Simulation summary

According to MEAM (force field), MnFe3Ni12 in P4/mmm (-0.8% biaxial strain in the (001) plane) has a strain energy of 1.243 meV/atom and a mean in-plane stress σ_∥ (positive = tensile) of -2.241 GPa.